Calculated properties

polar o-Hf$_{0.5}$Zr$_{0.5}$O$_2$ co-doped with cation-site V (6.25%) and anion-site N (3.12%), unstressed, one Hf$_{15}$Zr$_{15}$V$_2$O$_{62}$N$_2$ SQS, uniform polarization inversion, polar → tetragonal → reversed polar by HSE06 on r²SCAN+rVV10 geometries (remark: not checked against measurements) -> activation barrier for ferroelectric switching 60.2 meV per formula unit
bare (100)-oriented copper surface, ordered monolayer of the thiol C12H26S (R-SH → RS* + ½ H2, R = dodecyl), coverage 5.26 molecules nm⁻², 2 per surface cell by BEEF-vdW on rev-vdW-DF2 geometries (remark: not checked against measurements; without the metal adatoms that real thiolates bind) -> ΔE$_{rxn}$ per molecule (vs uncoated surface + gas, negative if favourable) -1.62 eV
gaseous TiS⁻, doublet, anion of: titanium monosulfide by ωB97X-D3(BJ) -> net Hirshfeld charge on the Ti atom -0.37 e, net Hirshfeld charge on the S atom -0.63 e, Hirshfeld atomic spin population of titanium 1.09, Hirshfeld atomic spin population of sulfur -0.10
Σ83 (119)[1-10] symmetric tilt grain boundary in diamond-cubic Ge by DFT-HSE06 (remark: not checked against measurements; a lower structure may exist; may depend on the cell's size) -> W$_{sep}$ (work of separation) 1.75 J m-2
W (110), bare, reaction Hf(MeCp)2Me(OMe) → C14H19HfO* + H* (by C-H scission; Hf(MeCp)2Me(OMe) = methoxo(methyl)bis(methylcyclopentadienyl)hafnium) at a full inhibitor layer of butanethiol (bound by BuSH → C4H9* + S* + ½ H2; 2.7 per nm²), supercell area 1.48 nm², p$_{gas}$ = 10 Pa by transition-state theory on optB88-vdW//r²SCAN+rVV10 (remark: not checked against measurements; with estimated vibrations) -> E$_a$(from adsorbed state, 250 °C) in the Arrhenius rate law 1.02 eV, log10 of the rate constant from the adsorbed state in s⁻¹ at 250 °C 0.8, log10 of the backward rate constant (s⁻¹) at 250 °C 6.5, log10 of the reaction probability at 250 °C -8.2
amorphous InGaZnO4 of low density (5.24 g/cm³), random O atom, defect-free by LAK with a full core hole on r²SCAN geometries (remark: such values missed their lab check; a learned potential made the glass) -> mean O K-edge onset energy of the 3 sites coordinated by 1 In and 2 Ga (at a cross section of 0.25 Mb, 1 eV broadening, aligned to the experimental ZnO peak) 532.25 eV, average K-edge X-ray absorption threshold of the 8 oxygen sites bound to 1 In, 1 Ga and 1 Zn, taken where the cross section reaches 0.25 Mb with 1 eV broadening and calibration against the measured peak of ZnO 531.84 eV, centroid of the O K-edge X-ray absorption spectrum between 528 and 548 eV, broadened by 1 eV, aligned to the experimental peak of ZnO and averaged over 32 sites 538.47 eV, spectral centre of mass of the O K-edge absorption (528 to 548 eV, 1 eV smearing, calibrated using the measured peak of ZnO, minimum among 32 sites) 538.04 eV, highest of 32 site-resolved oxygen K-edge absorption centroids (taken from 528 to 548 eV, spectra broadened by 1 eV and calibrated to the experimental ZnO peak) 539.20 eV, dispersion (1 s.d.) of oxygen K-edge X-ray absorption centroids across 32 sites 0.25 eV
the reaction NH3* → NH2* + H* on Mo(110) precovered with 10.7 O per nm², 1.12 nm² cell by optB88-vdW//rev-vdW-DF2 (remark: the same calculation in rev-vdW-DF2 missed its lab check on clean surfaces' barriers; the layer has a lower arrangement that the search missed; the barrier may be too high, as the path starts above the reactants' lowest state) -> activation barrier relative to the adsorbed reactant 1.27 eV, ΔE$_{TS}$ relative to the clean surface (gas-phase reference for both) 0.18 eV
gas-phase reaction Sc(NEtMe)3 → Sc(NEtMe)2 + NEtMe by a collision-limit estimate on ωB97M-V//PBE0-D3(BJ) (remark: not checked against measurements) -> log10(k∞,max/s⁻¹) at 200 °C -19.9, log10(k∞,max/s⁻¹) at 300 °C -12.8, log10(k∞,max/s⁻¹) at 400 °C -7.9